Task: estimate the RPBE//rev-vdW-DF2 result for C2H6 adsorbed on Al-terminated RuAl(100) (remark: the same calculation in rev-vdW-DF2 missed its lab check).
Answer: adsorbate binding energy (negative = attractive) 0.08 eV and energy of formation from CH$_4$(g) and H$_2$(g) 0.90 eV

Q: What does r2SCAN-D4//ωB97X-D3(BJ) give for the gas-phase ion-pair formation e⁻ + AlCl2(OEt) → AlCl(OEt)⁺ + Cl⁻ + e⁻ (remark: not checked against measurements)?
A: The reaction threshold energy from thermochemistry at 0 K is 8.62 eV.

Q: What does r2SCAN give for Cu on the N site in hexagonal Ti$_2$AlN (P6$_3$/mmc)?
A: The Bader charge on Cu is -1.48 e, the magnetic moment on the Cu atom is 0.0 Bohr magnetons, the trace of the relaxation volume tensor is 16.9 Å³ and the nearest Cu–Ti separation is 2.29 Å.

Task: estimate the PBE0-D3(BJ)//ωB97X-D3(BJ) result for the gas-phase dissociative electron attachment e⁻ + MnMe(CO)3 → Mn(CO)3⁻ + CH3 (remark: not checked against measurements; the double hybrid and the other functionals disagree; a ground state's spin is unsure).
Answer: reaction threshold energy from thermochemistry at 0 K 0.50 eV

Task: estimate the B2GP-PLYP-D3(BJ)//ωB97X-D3(BJ) result for the gas-phase ion-pair formation e⁻ + RuMe(CO)2 → Ru(CO)2⁺ + CH3⁻ + e⁻ (remark: not checked against measurements).
Answer: reaction threshold energy from thermochemistry at 0 K 9.84 eV

Q: What does HSE06 (relaxed in HSE06) give for V_O in amorphous In-Ga-Zn-O (In:Ga:Zn = 1:3:6 at. ratio) (154-atom supercell, sample 2) (remark: a learned potential made the glass; not checked against measurements; corrected for the glass's own relaxation)?
A: The macroscopic migration barrier, highest saddle on the easiest long-range path minus deepest-site energy, q = +2 is 1.94 eV.

Task: estimate the HISS result for interstitial-type H defect near the interface of a monoclinic HfO$_2$(001) layer on non-crystalline SiO$_2$ (0.6 Å into the monoclinic HfO2 from interface 2, bonded to 1 O at charge +2, bonded to 1 Hf + 1 Si at charge -1, Fermi level at the VBM of monoclinic HfO2, against H2 molecules) (remark: one site in one model; not checked against measurements).
Answer: ΔE$_f$, charge state +2 -3.69 eV

Task: estimate the HSE06 ΔSCF on r2SCAN+rVV10 geometries result for a Si atom (in H2ISi; bonded to 2 H and I, and to O of the surface) of the adsorbed product of the step O-H* + SiH2I2 → O-SiH2I* + HI on (101) surface of α-cristobalite SiO$_2$ with a single-silanol density of 4.9 nm⁻² (surface coverage 0.61 nm⁻²) (remark: its lab check passed, but had no case like this; the product may have lower forms).
Answer: Si 2p3/2 core ionization energy (relative to the vacuum level of the surface with no adsorbate, calibrated using one experimental peak) 107.89 eV and silicon 2p3/2 core-electron binding energy shift (ΔCEBE) from the same level in the substrate -0.80 eV

Task: estimate the r2SCAN+rVV10//rev-vdW-DF2 result for cyclo[C(CH$_2$CH$_3$)CH$_2$CH$_2$CHCH] adsorbed on the mixed Ru/Si-terminated (110) surface of CsCl-type RuSi (remark: the same calculation in rev-vdW-DF2 missed its lab check).
Answer: energy of formation from CH$_4$(g) and H$_2$(g) 6.21 eV

Q: What does r2SCAN give for a Zn atom (bonded to 4 O; 2.66 Å from the defect) at interstitial H (charge -1; as a hydroxyl; nearest metals Zn at 2.7 Å, In at 2.7 Å, In at 2.8 Å, Zn at 2.8 Å and In at 3.0 Å) in amorphous In-Zn-O with In:Zn = 1:1 (remark: not checked against measurements; a learned potential made the glass; it may ionize in a larger cell; metals trap two of the electrons, and in HSE06 such forms are almost never as stable as charge +1; includes a lasting rearrangement of the glass; without the cell's charged background, about 0.2 eV higher per unit of positive charge; with the core hole its sign may differ)?
A: The initial-state zinc 1s core-electron binding energy minus its mean value in the film without defects is 0.01 eV and the initial-state ΔBE(Zn 1s) vs. the same atom without the defect is -0.01 eV.

Task: estimate the HSE06-D3(BJ)//r2SCAN+rVV10 result for the reaction In (second layer) + Ge (top layer) → In (top layer) + Ge (second layer) (direct exchange between the top two layers; the two bonded atoms swap places directly, with no adatom or vacancy to help) on adsorbate-free Ge-terminated Si(001) surface with 2×1 periodicity (2.36 nm² surface cell) (remark: not checked against measurements; its electronic state is in doubt).
Answer: reaction energy, E(products) − E(reactants) -0.72 eV

Task: estimate the transition-state theory on rev-vdW-DF2//r2SCAN+rVV10 result for the reaction HfI4 → HfI3* + I* at a full inhibitor layer of aniline (bound by aniline → C6H6N* + ½ H2; 2.0 per nm²), less one molecule per cell, on bare W(110) surface (in-plane cell area 1.48 nm², pressure of the gas 10 Pa) (remark: not checked against measurements; from a constrained structure, not a true saddle; the product can fall back, so it assumes a further step that takes 1 s; with estimated vibrations).
Answer: log10(r$_{net}$ / s⁻¹) per site at 150 °C, competing reactions neglected 2.3, log10(r$_{net}$ / s⁻¹) per site at 250 °C, competing reactions neglected 2.0 and log10(r$_{net}$ / s⁻¹) per site at 350 °C, competing reactions neglected 1.8

Q: What does r2SCAN give for a free-standing 1.84 nm thick (010) film of NiSi (Pnma) (11 atomic layers, 300 K, current along [100]) (remark: not checked against measurements)?
A: The ballistic conductance per unit width for a Fermi level shift of -0.2 eV is 12.6 G₀/nm, the ballistic conductance per unit width for a Fermi level shift of -0.1 eV is 13.3 G₀/nm, the ballistic conductance per unit width for a Fermi level shift of +0.1 eV is 14.1 G₀/nm and the ballistic conductance per unit width for a Fermi level shift of +0.2 eV is 14.1 G₀/nm.

Task: estimate the transition-state theory on ωB97M-V//r2SCAN+rVV10 result for the ligand transfer F* + Si(CH3)4 → CH3* + SiF(CH3)3, which hands CH3 to a top Al atom (originally bonded to 2 O and 2 F) on fluorinated α-Al$_2$O$_3$(0001) with 10.2 F/nm² (1.37 nm² surface cell) (remark: r2SCAN+rVV10 missed its lab check on barriers; a higher saddle may lie on the way; the starting site has a lower form).
Answer: lg(k/s⁻¹) at 150 °C, reactant already adsorbed 0.5, lg(k/s⁻¹) at 250 °C, reactant already adsorbed 2.8 and lg(k/s⁻¹) at 350 °C, reactant already adsorbed 4.3

Q: What does harmonic free energies on rev-vdW-DF2 give for NH$_3$ adlayer on the Ru(10$\bar{1}$5) surface (surface cell area 1.35 nm²) (remark: rough, and ignores reactions)?
A: The equilibrium coverage at 200 °C and 10 Pa NH$_3$ is 0.7 per nm², the equilibrium coverage at 300 °C and 10 Pa NH$_3$ is 0.7 per nm² and the equilibrium coverage at 400 °C and 10 Pa NH$_3$ is 0.0 per nm².

Q: What does HSE06 on r2SCAN geometries give for an O atom (of a hydroxyl; neighbours Ga at 2.15 Å (which has 3 O), In at 2.30 Å (5 O), In at 2.40 Å (6 O); H at 0.973 Å; 0.97 Å from the defect) at interstitial H (charge -1; as a hydroxyl; nearest metals In at 2.5 Å, Ga at 2.6 Å, Ga at 2.7 Å, In at 2.8 Å and Ga at 2.9 Å) in amorphous InGaZnO4 (remark: such values missed their lab check; a learned potential made the glass; metals trap two of the electrons, and in HSE06 such forms are almost never as stable as charge +1)?
A: The ¹⁷O quadrupolar coupling constant C_Q is -5.05 MHz and the η (EFG) is 0.43.